Simulation summary

[GGA-PBE] wurtzite GaSb(10-10) slab [No. 186], 11.4 Å thick film: ionization energy = 4.5 eV [experimental value: GaSb (F-43m): ionisation energy 4.76 eV]
[GGA-PBEsol] HfZrO4 [Pc], (010) surface, 10.5 Å film (remark: doubtful: the cells may differ in a second way, such as a distortion that only some of them made, so their differences needn't come from the stated change): ionization energy = 7.2 eV
[HSE] rock-salt CaTe(110) slab, 11.1 Å thick film: ionization energy = 4.6 eV
[HSE06@PBE] hexagonal LiZnSb(10-10) slab, 15.5 Å thick film: ionization energy = 4.5 eV